Compound	System	Functional	Remark	Core-level Ru 3d5/2 binding energy (from the Fermi level, calibrated to one measured line) [eV]	Core-level Ru 3d5/2 binding-energy shift (relative to the substrate's own line) [eV]
Ru(0001) slab with an ordered (2×2) overlayer of O adatoms in threefold hcp positions (¼ monolayer)	surface Ru atom (bonded to O and 9 Ru, and to 2 C of the adsorbate; 0.9 Å below the adsorbate-free surface's top heavy atom) beside intact adsorbed CoCp(CO)2, coverage 0.99 per nm²	RPBE ΔSCF on r2SCAN+rVV10 geometries	its lab check passed, but had no case like this	280.19	0.20